{"formula": "triclinic RbCrI3", "sg": "P-1", "xc": "HSE06", "remark": "doubtful", "computed energy of the lowest unoccupied state relative to the highest occupied state [eV]": 1.089}
{"formula": "tetragonal SrCuF4", "sg": "I4/mcm", "xc": "B1WC", "computed energy of the lowest unoccupied state relative to the highest occupied state [eV]": 4.116, "maximum site-projected spin moment [Bohr magnetons]": 0.766}
{"formula": "In4As3Sb", "sg": "I-42m", "case": "neutral As vacancy (site 1 of 2), 32-atom cell", "xc": "r²SCAN", "computed energy of the lowest unoccupied state relative to the highest occupied state [eV]": 0.000}
{"formula": "monoclinic SnSi6Ge7", "sg": "Cm", "case": "v(Ge)^{0} defect (site 4 of 7), 42-atom cell", "xc": "LDA", "computed energy of the lowest unoccupied state relative to the highest occupied state [eV]": 0.000}
{"formula": "thortveitite-type indium digermanate", "case": "Li(In) defect, 1 in 6", "xc": "HSE06", "computed energy of the lowest unoccupied state relative to the highest occupied state [eV]": 1.738, "total magnetic moment per cell [Bohr magnetons]": 2, "maximum site-projected spin moment [Bohr magnetons]": 0.749}
{"formula": "monoclinic SnTaNbO6", "sg": "Cm", "case": "v(O)^{0} defect (site 4 of 6), 27-atom cell", "xc": "r²SCAN50", "computed energy of the lowest unoccupied state relative to the highest occupied state [eV]": 4.622, "total magnetic moment per cell [Bohr magnetons]": 2, "maximum site-projected spin moment [Bohr magnetons]": 1.532}
{"formula": "tetragonal La2PdO2", "sg": "I4/mmm", "xc": "HISS", "computed energy of the lowest unoccupied state relative to the highest occupied state [eV]": 0.097}
{"formula": "cubic NaBa4B3N6", "sg": "Im-3m", "case": "N(i)^{0} defect, 28-atom cell", "xc": "GW (G0W0@r²SCAN)", "computed energy of the lowest unoccupied state relative to the highest occupied state [eV]": 2.356}
{"formula": "In2PSb", "sg": "Ima2", "case": "neutral In vacancy (next to 2 P and 2 Sb), 32-atom cell", "xc": "r²SCAN", "computed energy of the lowest unoccupied state relative to the highest occupied state [eV]": 0.000}
{"formula": "tetragonal BaAlSiF", "sg": "P4/nmm", "case": "v(Si)^{0} defect, 32-atom cell", "xc": "r²SCAN", "remark": "doubtful: the moment doesn't fit the electron count, so bands are partly filled on this k-mesh", "computed energy of the lowest unoccupied state relative to the highest occupied state [eV]": 0.000}
{"formula": "Ga4NPAs2", "sg": "P-4m2", "case": "neutral N-on-P antisite, 32-atom cell", "xc": "r²SCAN", "computed energy of the lowest unoccupied state relative to the highest occupied state [eV]": 0.000}
{"formula": "tetragonal Ag3CuIn4Te8", "sg": "P-4", "case": "Bi(Te) defect (next to 1 Ag, 1 Cu and 2 In), 1 in 16", "xc": "rev-vdW-DF2", "computed energy of the lowest unoccupied state relative to the highest occupied state [eV]": 0.000}
{"formula": "chalcopyrite AGS", "case": "Ge(S) defect, 1 in 16", "xc": "HSE06", "computed energy of the lowest unoccupied state relative to the highest occupied state [eV]": 0.797}
{"formula": "monoclinic Ge2Si13C", "sg": "Cm", "case": "As(Si) defect (site 13 of 13), 1 in 39", "xc": "optB88-vdW", "computed energy of the lowest unoccupied state relative to the highest occupied state [eV]": 0.000}
{"formula": "triclinic ordered Ta0.375Nb0.625P", "sg": "P1", "case": "Nb(Ta)^{0} defect (site 1 of 2), 32-atom cell", "xc": "HSE06", "computed energy of the lowest unoccupied state relative to the highest occupied state [eV]": 0.065}
{"formula": "monoclinic zirconium triselenide (ZrSe3)", "sg": "P2_1/m", "case": "Pt(Zr) defect, 12.5% Pt", "xc": "optB88-vdW", "computed energy of the lowest unoccupied state relative to the highest occupied state [eV]": 0.193}